tetragonal Ag2BeSiTe4 [I-42m, #121] by r²SCAN, on the structure from r²SCANh, of the electrons alone, at long wavelengths => index of refraction computed with r²SCAN 3.054, Δn (r2SCAN) 0.062